r2SCAN with HSE06's shift run on melt-quenched amorphous S-Te-Sb-Ge (37 at.% Te, 8 at.% Sb and 5 at.% Ge, balance S) (remark: a learned potential made the glass) finished: refractive index at 1550 nm = 3.593
r2SCAN with HSE06's shift run on melt-quenched amorphous SiAlON (29.6 at.% Si, 11 at.% Al, 26.7 at.% O and 32.7 at.% N) (remark: a learned potential made the glass) finished: computed Tauc gap = 4.94 eV, refractive index at 633 nm = 1.846
r²SCAN run on melt-quenched amorphous SiZrON (37.9 at.% Si, 2 at.% Zr, 21.1 at.% O and 39.1 at.% N) (remark: a learned potential made the glass) finished: static dielectric constant = 7.82
r2SCAN with HSE06's shift run on melt-quenched amorphous Ge2As3Te5 (remark: a learned potential made the glass; this method failed a lab check: Tauc gap, between like materials) finished: computed Tauc gap = 0.689 eV
r2SCAN+rVV10 run on melt-quenched amorphous SiON (35.1 at.% Si, 54.5 at.% O and 10.4 at.% N) (remark: a learned potential made the glass) finished: density = 2.403 g/cm³, Young's modulus = 95.2 GPa, mean coordination of the cations = 3.99, mean bond length = 1.646 Å, formation energy = -2.59 eV/atom
r2SCAN with HSE06's shift run on melt-quenched amorphous Se-As-Sb (20 at.% As and 6 at.% Sb, balance Se) (remark: a learned potential made the glass; this method failed a lab check: Tauc gap, between like materials) finished: computed Tauc gap = 1.45 eV
r2SCAN+rVV10 run on amorphous Ga42Ge30W20In8 oxide (remark: a learned potential made the glass) finished: density = 4.923 g/cm³, Young's modulus = 58.4 GPa, mean coordination of the cations = 4.59, mean bond length = 1.869 Å, formation energy = -1.93 eV/atom
a learned potential run on melt-quenched amorphous silicon lanthanum aluminum oxide (La/(Si+La+Al) = 0.3, Al/(Si+La+Al) = 0.29) finished: density = 3.817 g/cm³, number density = 70.41 atoms/nm³, mean coordination of the cations = 5.032
a learned potential run on amorphous Al70Si22Y8 oxide finished: density = 3.014 g/cm³, number density = 81.76 atoms/nm³, mean coordination of the cations = 4.532
r2SCAN+rVV10 run on melt-quenched amorphous SiB8.8N10.2 (density 2.297 g/cm³) (remark: a learned potential made the glass) finished: Young's modulus = 210 GPa, mean bond length = 1.503 Å, formation energy = -0.980 eV/atom, pressure = -2.1 GPa
a learned potential run on amorphous As27Si20S53 finished: density = 2.373 g/cm³, number density = 33.36 atoms/nm³, mean coordination = 2.681
r2SCAN with HSE06's shift run on melt-quenched amorphous SiZrON (37.8 at.% Si, 4.2 at.% Zr, 5.8 at.% O and 52.2 at.% N) (remark: a learned potential made the glass) finished: computed Tauc gap = 3.47 eV, refractive index at 633 nm = 2.098
HSE run on melt-quenched amorphous SiAlON (23.8 at.% Si, 16.2 at.% Al, 36 at.% O and 24 at.% N) (remark: a learned potential made the glass) finished: computed gap with tail states = 4.47 eV
r²SCAN run on a-Fe-P-Co (21 at.% P and 5 at.% Co, balance Fe) (remark: a learned potential made the glass) finished: density = 7.177 g/cm³, mean coordination = 12.4, mean bond length = 2.563 Å, formation energy = -0.123 eV/atom
HSE run on melt-quenched amorphous S-As-Ge (19 at.% As and 15 at.% Ge, balance S) (remark: a learned potential made the glass) finished: computed gap without tail states = 3.09 eV
r2SCAN+rVV10 run on melt-quenched amorphous SiZrON (27.4 at.% Si, 8.6 at.% Zr, 48 at.% O and 16 at.% N) (remark: a learned potential made the glass) finished: density = 3.172 g/cm³, Young's modulus = 104 GPa, mean coordination of the cations = 4.35, mean bond length = 1.793 Å, formation energy = -2.56 eV/atom